DFT results

[RPBE on rescaled r2SCAN geometries] cubic TaC (tantalum monocarbide) [Fm-3m], freestanding nanowire (growth direction [100], diameter 1.01 nm), wire stoichiometry Ta16C16, 32 atoms in the 1D unit cell (remark: not checked against measurements): excess energy over the bulk crystal (0 K) = 0.497 eV/atom, excess energy per nominal surface area (0 K) = 1.78 J/m²
[RPBE on rescaled r2SCAN geometries] Ti [P63/mmc], free-standing 0.51 nm thick (10-10) film, 4 atomic layers, both faces Ti-terminated and cut 0.85 Å above the next layer (remark: not checked against measurements): excess energy over the bulk crystal (0 K) = 0.816 eV/atom, excess energy per nominal surface area (0 K) = 1.88 J/m²
[PBEsol] Co [P63/mmc], free-standing 1.52 nm diameter [2-1-10] nanowire, 43 atoms per repeat (remark: not checked against measurements): excess energy over the bulk crystal (0 K) = 0.489 eV/atom, excess energy per nominal surface area (0 K) = 2.88 J/m²